{"formula": "Hf4C3", "sg": "R-3m", "case": "(10-11) surface, 8.5 Å film", "xc": "r2SCAN meta-GGA", "specific surface energy [J m⁻²]": 3.39}
{"formula": "YNiGe3", "sg": "Cmmm, No. 65", "case": "(1 0 0) face, 4.0 Å thick layer", "xc": "DFT (PBEsol)", "remark": "doubtful", "N(E) within ~0.2 eV of EF [states/eV per atom]": 0.572}
{"formula": "MgPb2S3", "sg": "Immm, No. 71", "xc": "MS1", "remark": "doubtful: it includes the strain energy of another functional's geometry", "formation energy [eV per atom]": -0.78}
{"formula": "Sr5Au2Ag", "sg": "Fmmm", "case": "Cu substituting for Au (site 2 of 2), 1 in 8", "xc": "DFT (PBEsol)", "cell length a [Å]": 11.68, "lattice parameter b [Å]": 11.63, "unit-cell parameter c [Å]": 15.44, "average of the 9 shortest interatomic distances from the doping site [Å]": 3.202, "relative change in mean atomic volume [%]": -0.284}
{"formula": "Pb3Zr2TiO9", "sg": "Cm, No. 8", "xc": "vdW-DF3-opt2", "calculated widest band gap in the vicinity of the Fermi level [eV]": 2.672, "calculated energy gap between occupied and unoccupied states [eV]": 2.672}
{"formula": "BaMg6Au4", "sg": "P-6m2, No. 187", "xc": "PET-OMAD-S (machine-learned potential)", "bulk elastic modulus [GPa]": 60}
{"formula": "Mn2VS4", "sg": "C2/m", "case": "(001) surface, 10.4 Å film", "xc": "PBEsol+DMFT", "largest local d moment surviving at long times in the paramagnet [μB]": 3.253, "maximum equal-time d-shell moment [μB]": 3.483}
{"formula": "Hf2TiTe6", "sg": "C2/m, No. 12", "case": "two-dimensional structure, layer count 2", "xc": "r2SCAN meta-GGA", "N(E) within ~0.2 eV of EF [states/eV per atom]": 0.276}
{"formula": "Y2ScN3", "sg": "P-3m1", "case": "In substituting for Y, 1 in 18", "xc": "CAM-B3LYP", "calculated widest band gap in the vicinity of the Fermi level [eV]": 3.952, "calculated energy gap between occupied and unoccupied states [eV]": 3.952}
{"formula": "K3Cl2I", "sg": "P-3m1, No. 164", "case": "(11-20) face, 6.9 Å thick layer", "xc": "MACE-MPA-0+D3(BJ) (machine-learned potential)", "specific surface energy [J m⁻²]": 0.39}
{"formula": "CsTlO2", "sg": "R-3m", "case": "(11-20) surface, 3.5 Å film", "xc": "MVS", "E_vac − E_VBM [eV]": 4.28}
{"formula": "TiV5Pd3", "sg": "Fmm2", "xc": "HSE06 hybrid DFT", "calculated bandgap [eV]": 0.00}
{"formula": "Mg7In2", "sg": "P-31m, No. 162", "case": "(11-20) face, 11.0 Å thick layer", "xc": "HSE06 hybrid DFT", "remark": "doubtful", "N(E) within ~0.2 eV of EF [states/eV per atom]": 0.315}
{"formula": "Bi4TeSe5", "sg": "Cm", "xc": "optB86b-vdW", "atomic volume [Å³ per atom]": 30.3}
{"formula": "W2Rh3Co3", "sg": "P-6m2, No. 187", "case": "neutral vacant Rh site, calculated in a cell of 24 atoms", "xc": "HSE06 hybrid DFT", "N(E) within ~0.4 eV of EF [states/eV per atom]": 0.442, "spin polarisation near the Fermi level [%]": 0.83, "total magnetic moment per cell [μB]": 12.86, "maximum atom-resolved spin moment [μB]": 1.937}
{"formula": "Li5PS", "sg": "P4/mmm", "case": "neutral P vacancy, 56-atom cell, from the pure elements", "xc": "r2SCAN meta-GGA", "ΔEf [eV]": 4.93}